At the DFT-PBE level, Na4N3I3 (P-3m1) shows a total magnetic moment per atom of 0.0 μB per atom. At the DFT-r2SCAN level, Ba2LaAl2NbO9 (P-3m1) shows a cell volume per atom of 12 A^3/atom. At the DFT-r2SCAN level, InPrN2 (Pna2_1) (remark: 4f levels left out) shows a calculated minimum direct band gap of 1.79 eV. According to DFT-r2SCAN, ZnMnAs (P4/nmm) has a mass density of 6.70 g cm⁻³, a cohesive energy of 2.65 eV per atom and a Fermi-level density of states of 0.35 per eV per atom. According to an optimally tuned hybrid (PBE-based, with a spin-orbit correction), SnMgP2 (Pna2_1) has a calculated energy difference ΔEg between the smallest direct and fundamental band gaps using the optimally tuned (OT) hybrid of 0.00 eV. At the GW (G0W0 from HSE06) level, Rb2Au2ZnAs2 (C2/m) (start: HSE06) shows a calculated band-gap energy of 3.0 eV. At the r2SCAN+rVV10 level, KVN2 (P4/nmm) shows a K0 of 86 GPa. According to r2SCAN+rVV10, NiRb2Br6 (P2/m) has a total magnetic moment per atom of 0.0 μB per atom. According to DFT-PBEsol, Z-phase NbCrN has an E_f of -0.9 eV per atom. According to DFT-r2SCAN, Lu2RbAsS2 (P-3m1) has an E_f of -2.0 eV per atom. According to PBEsol+DMFT at 600 K with a fixed double counting, paramagnetic, gamma′-Co3Ti has a band gap of the paramagnetic state from DMFT of 0.0 eV, a DMFT mass enhancement 1/Z of 1.6, a linear specific-heat coefficient γ (DMFT, per f.u.) of 23.1 mJ/(mol K²), a max. local √⟨m_z²⟩ (DMFT) of 1.48 Bohr magnetons and a largest PM-state long-lived site magnetic moment along one axis calculated with DMFT of 0.3 Bohr magnetons. According to DFT-r2SCAN, NiLuSi (P-62m) has a mass density of 9.26 g cm⁻³, a cohesive energy of 5.31 eV per atom and a Fermi-level density of states of 0.31 per eV per atom.